Computed values

At the r2SCAN+rVV10 level, Sb(NMe2)3 adsorbed on bare Cu(111) (adsorbed without dissociation, 1.14/nm²) shows a shortest Sb-Cu bond length between adsorbate and surface of 2.56 Å, a shortest N-Cu bond length between adsorbate and surface of 2.02 Å, a largest change in antimony-nitrogen bond length on adsorption of 0.325 Å, a largest change in carbon-nitrogen bond length on adsorption of 0.015 Å and a largest change in carbon-hydrogen bond length on adsorption of 0.011 Å.